First-principles data

| formula | case | method | remark | log10 k_−1 (k_−1 in s⁻¹, reverse step, ZPE-corrected) at 125 °C | log10 k_−1 (k_−1 in s⁻¹, reverse step, ZPE-corrected) at 400 °C |
|---|---|---|---|---|---|
| near-interface Ge dangling bond with two Si and one Ge back-bonds at SiO$_2$ on strain-relaxed Si$_{0.5}$Ge$_{0.5}$(001) | 0.5 Å into the Si0.5Ge0.5 from interface 2, total charge +1, reaction: Ge-H + H in a bond of the channel → bare Ge + H2 | HISS + transition-state theory with a kT/h prefactor | one path at one site in one model; the same calculation in HSE06 missed its lab check | 2.3 | 6.9 |